First-principles data

[DFT-LDA] ZnSe (Fm-3m): E_form = -0.41 eV atom⁻¹ [experiment: ZnSe (F-43m): formation enthalpy -163 kJ/mol (298 K)]
[DFT (PBEsol)] La₂Si₂O₇ (P2₁/m): static dielectric constant ε_0 = 11.1
[r2SCAN meta-GGA] SnSi₂Ge₃ (Cc): lattice constant a = 7.006 angstrom, b = 12.16 angstrom, c-axis lattice parameter = 6.997 angstrom, crystal density = 4.636 g cm⁻³, average nearest-neighbor distance = 2.432 angstrom, conventional unit cell angle β = 109.2 deg
[DFT (PBEsol)] LaYO₃ (P3m1), on the lattice of LaScO3: average nearest-neighbor distance = 2.264 angstrom, mean distance between the yttrium site and the 4 closest atoms = 2.177 angstrom
[EAM (force field)] NiPtAg6Cu8 (Pm), -2.4% biaxial strain in the (010) plane: E(ε) − E(0) = 9.030 meV atom⁻¹, average in-plane normal stress (+ tensile, − compressive) = -4.243 GPa
[BLYP] Mg₂Ag₃In₃ (P-6m2): E_form = -0.06 eV atom⁻¹
[PET-OMat-S (machine-learned potential)] Ba₂SnTiO₆ (P4/mmm), +3% biaxial strain in the (001) plane (remark: without LO-TO splitting): highest phonon wavenumber at q = 0 (without LO–TO splitting) = 691 cm⁻¹
[r2SCAN+rVV10] Sn₂AsBr (Amm2): E_form = -0.21 eV atom⁻¹
[r2SCAN meta-GGA] NbMoN₂ (P-3m1): D(E) averaged from about 0.2 eV below to about 0.2 eV above E_F = 0.394 states/eV per atom, mean magnitude of the group velocity on the Fermi surface = 6.124 10⁵ m/s
[r2SCAN meta-GGA] ZnO, 2D sheet, +0.75% biaxial strain in its plane: E(ε) − E(0) = 2.742 meV atom⁻¹, mean normal membrane stress (tension positive) = 1.410 N/m
[vdW-DF2] Cr₂Ni₃Zn (P4/mmm): D(E) averaged from about 0.4 eV below to about 0.4 eV above E_F = 0.983 states/eV per atom, degree of spin polarisation around E_F = 4.31 %
[CHGNet 0.3.0 (machine-learned potential)] La4Ni3O8 (I4/mmm), +2% biaxial strain in the (001) plane, other dimensions held: E(ε) − E(0) = 8.526 meV atom⁻¹, average in-plane normal stress (+ tensile, − compressive) = 4.642 GPa
[rSCAN] Ga₃ScO₆ (Cm): calculated E_g (direct) = 3.420 eV
[DFT (PBE)] HfSnO₄ (Cmmm), +0.5% uniaxial strain along [001]: wavenumber of the lowest-lying optical phonon at the Brillouin zone centre (negative if imaginary) = 116.3 cm⁻¹
[DFT (PBE)] ordered Hf₀.₇₅Zr₀.₂₅O₂ (Amm2): cell volume per atom = 11.4 Å³/atom
[r2SCAN meta-GGA] ordered In₀.₇₅Al₀.₂₅P (P-43m), -2.4% biaxial strain in the (001) plane: m_h* (harmonic average over directions) = 0.272 m₀, E(ε) − E(0) = 9.477 meV atom⁻¹, average in-plane normal stress (+ tensile, − compressive) = -2.667 GPa
[DFT (PBE)] rock-salt PbSe (Fm-3m), -1.6% biaxial strain in the (001) plane (remark: without LO-TO splitting): highest phonon wavenumber at q = 0 (without LO–TO splitting) = 58 cm⁻¹ [experiment: unstrained PbSe (NaCl type, Fm-3m): zone-centre TO phonon 44 cm⁻¹ (77 K)]
[r2SCAN+rVV10] TlBiSe₂ (R-3m), -1% biaxial strain in the (0001) plane: E(ε) − E(0) = 1.306 meV atom⁻¹, average in-plane normal stress (+ tensile, − compressive) = -0.686 GPa
[DFT-LDA] SrBi2TiO6 (R32) (remark: doubtful: it includes the strain energy of another functional's geometry): E_form = -2.18 eV atom⁻¹
[PET-OMat-S (machine-learned potential)] Ba₂SiN₂Cl₂ (C2/m), at 2 GPa: cell volume per atom = 25.6 Å³/atom
[r2SCAN meta-GGA] Lu3La3Ga2O10 (Fmm2): cell volume per atom = 14.1 Å³/atom
[DFT (PBEsol)] W₄Mo₃ (Fmm2), -1% biaxial strain in the (001) plane: lattice constant a = 3.114 angstrom, b = 4.406 angstrom, c-axis lattice parameter = 31.42 angstrom, crystal density = 15.77 g cm⁻³, average nearest-neighbor distance = 2.698 angstrom, shortest Mo–X distance (X in the first shell) = 2.698 angstrom
[DFT (PBEsol)] Hf₄AlN₃ (P6₃/mmc), +1% biaxial strain in the (0001) plane: lattice constant a = 3.197 angstrom, c-axis lattice parameter = 24.41 angstrom, crystal density = 12.04 g cm⁻³, average nearest-neighbor distance = 2.320 angstrom, shortest Hf–X distance (X in the first shell) = 2.222 angstrom, maximum first-shell bond length around hafnium = 2.275 angstrom
[MACE-MPA-0 (machine-learned potential)] Pd4PbSi (Pmmn): wavenumber of the lowest-lying optical phonon at the Brillouin zone centre (negative if imaginary) = -100.2 cm⁻¹
[PBE+D3(BJ)] GeCuPF (P4/mmm): cell volume per atom = 14.7 Å³/atom
[r2SCAN+rVV10] MoVS2Se2 (P-6m2): maximum atom-resolved spin moment = 1.076 Bohr magnetons
[DFT (PBE)] Zr₄CN₃ (Cmmm), -2% uniaxial strain along [001]: cell volume per atom = 12.3 Å³/atom
[vdW-DF-cx] Cs₂CuF₆ (Fm-3m), -2% uniaxial strain along [111] (remark: doubtful): E(ε) − E(0) = 9.786 meV atom⁻¹, uniaxial stress (tension positive) = -0.355 GPa
[MACE-MPA-0 (machine-learned potential)] RuNi2Si6 (P-3m1): K_0 = 156 GPa
[PBE+U] ordered PbHf₀.₅Ti₀.₅O₃ (Fm-3m), +0.75% biaxial strain in the (001) plane: E(ε) − E(0) = 1.534 meV atom⁻¹, average in-plane normal stress (+ tensile, − compressive) = 2.402 GPa
[DFT (PBEsol)] ordered Mg₀.₁₂₅Cd₀.₁₂₅Zn₀.₇₅O (Cm), +0.5% biaxial strain in the (001) plane: m_h* (harmonic average over directions) = 0.457 m₀, E(ε) − E(0) = 0.298 meV atom⁻¹, average in-plane normal stress (+ tensile, − compressive) = 0.818 GPa
[DFT (PBE)] BaSrHf2O6 (Fm-3m): calculated E_g (direct) = 3.666 eV